Computed values

Crystal; Space group; System; Functional; Result
MoW9Ta2; P-3m1; +0.8% biaxial strain in the (11-20) plane; PBEsol+DMFT; "largest local d moment surviving at long times in the paramagnet 0.062 Bohr magnetons; largest instantaneous d-electron local moment 1.712 Bohr magnetons; mass enhancement m*/m 1.006"
MoW2Se6; P-6m2; -1.5% biaxial strain in the (0001) plane; PBEsol+DMFT; "largest local d moment surviving at long times in the paramagnet 0.000 Bohr magnetons; largest instantaneous d-electron local moment 1.743 Bohr magnetons"
T′-phase CuLa2O4; -; -; PBEsol+DMFT; "largest local d moment surviving at long times in the paramagnet 0.151 Bohr magnetons; largest instantaneous d-electron local moment 0.727 Bohr magnetons; mass enhancement m*/m 1.449"
L12 TiAl3; Pm-3m; -0.75% biaxial strain in the (001) plane; PBEsol+DMFT; "largest local d moment surviving at long times in the paramagnet 0.162 Bohr magnetons; largest instantaneous d-electron local moment 1.656 Bohr magnetons; mass enhancement m*/m 1.128"
FeRb2F5; P4/mmm; -1.5% uniaxial strain along [001]; PBEsol+DMFT; "largest local d moment surviving at long times in the paramagnet 4.792 Bohr magnetons; largest instantaneous d-electron local moment 4.812 Bohr magnetons"
Cr3Ti5C2N2; C2; -; PBEsol+DMFT; "largest local d moment surviving at long times in the paramagnet 1.269 Bohr magnetons; largest instantaneous d-electron local moment 2.395 Bohr magnetons; mass enhancement m*/m 1.830"
AlW2TiC2; P63/mmc; -; PBEsol+DMFT; "largest local d moment surviving at long times in the paramagnet 0.067 Bohr magnetons; largest instantaneous d-electron local moment 1.514 Bohr magnetons; mass enhancement m*/m 1.010"
Nb4O5; P42/nmc; -0.8% biaxial strain in the (110) plane; PBEsol+DMFT; "largest local d moment surviving at long times in the paramagnet 0.093 Bohr magnetons; largest instantaneous d-electron local moment 1.575 Bohr magnetons; mass enhancement m*/m 1.137"
Ni2ZrGe; P63/mmc; +1.6% biaxial strain in the (0001) plane; PBEsol+DMFT; "largest local d moment surviving at long times in the paramagnet 0.070 Bohr magnetons; largest instantaneous d-electron local moment 1.018 Bohr magnetons; mass enhancement m*/m 1.216"
PdCo3Fe4; I4/mmm; -; PBEsol+DMFT; "largest local d moment surviving at long times in the paramagnet 2.306 Bohr magnetons; largest instantaneous d-electron local moment 2.625 Bohr magnetons"
Ba2PdNiSb2; P-6m2; -; PBEsol+DMFT; "largest local d moment surviving at long times in the paramagnet 0.506 Bohr magnetons; largest instantaneous d-electron local moment 0.992 Bohr magnetons; mass enhancement m*/m 2.376"
LiScRhPt; F-43m; on the lattice of MgScRhPt; PBEsol+DMFT; "largest local d moment surviving at long times in the paramagnet 0.040 Bohr magnetons; largest instantaneous d-electron local moment 1.122 Bohr magnetons; mass enhancement m*/m 1.049"
Ru2PtGa3; P4/mmm; -; PBEsol+DMFT; "largest local d moment surviving at long times in the paramagnet 0.055 Bohr magnetons; largest instantaneous d-electron local moment 1.431 Bohr magnetons; mass enhancement m*/m 1.115"
VMg2O3; Immm; +2% uniaxial strain along [010], other dimensions held; PBEsol+DMFT; "largest local d moment surviving at long times in the paramagnet 2.911 Bohr magnetons; largest instantaneous d-electron local moment 2.985 Bohr magnetons"
Ni6PdIr2Fe3; Pmm2; -; PBEsol+DMFT; "largest local d moment surviving at long times in the paramagnet 2.619 Bohr magnetons; largest instantaneous d-electron local moment 2.809 Bohr magnetons"
PtV3B4; Pmmm; +1.5% biaxial strain in the (001) plane; PBEsol+DMFT; "largest local d moment surviving at long times in the paramagnet 0.329 Bohr magnetons; largest instantaneous d-electron local moment 1.835 Bohr magnetons; mass enhancement m*/m 1.274"